First-principles data

compound, space group, functional, remark, magnetic moment [μB/atom]
RbPd₄Ge₃, No. 123, DFT-r2SCAN, -, 0.0
LiSrP, P63/mmc, DFT-r2SCAN, -, 0.0
BaAlSi, No. 198, DFT-r2SCAN, -, 0.0
ZrAu₂, No. 139, DFT-PBEsol, -, 0.0
CaGe₂F₆, No. 14, r2SCAN+rVV10, -, 0.0
LaBi₃O₄S₂, No. 38, DFT-r2SCAN, -, 0.0
YP₂O₆F, No. 74, DFT-r2SCAN, -, 0.0
V₅Mo₇P₄, No. 5, DFT-r2SCAN, -, 0.0
YBr₃(ClO₂)₂, No. 12, r2SCAN+rVV10, -, 0.0
YbPd₃B, No. 221, DFT-r2SCAN, -, 0.0
Eu₂SnCl₆, No. 164, r2SCAN+rVV10, the magnetic order is undecided, 1.6
Ti₃O₄, No. 139, DFT-PBEsol, -, 0.0